1. Ga$_2$RuY$_2$ [C2/m, #12]: DFT (r2SCAN) resistivity–mean free path product along the worst axis 28.4 ×10⁻¹⁶ Ω m²
2. CuNbPt$_2$ [Pmmn, #59]: DFT (r2SCAN) enthalpy of formation -0.60 eV per atom
3. Lu2Ni3Si5 [Ibam]: DFT (r2SCAN) mean Lu Bader volume 13.7 Å^3, mean Ni Bader volume 14.2 Å^3, mean Si Bader volume 14.7 Å^3
4. Au$_4$GaSn [Cmc2$_1$, #36]: DFT (r2SCAN) mean Au Bader volume 21.0 Å^3, mean Ga Bader volume 12.8 Å^3, mean Sn Bader volume 20.0 Å^3